According to evGW0@r2SCAN, KRhSe2 (space group P-3m1, trigonal) has a calculated direct gap Eg,dir of 1.776 eV.